DFT results

At the r2SCAN+rVV10 level, the (100) face of SiSeS (P2₁/c) shows a valence band maximum below the vacuum level of 6.33 eV.